DFT results

According to MACE-MPA-0 (machine-learned potential), GeSiO<sub>4</sub> (space group I4<sub>1</sub>md, #109) has a formation energy of -2.27 eV per atom.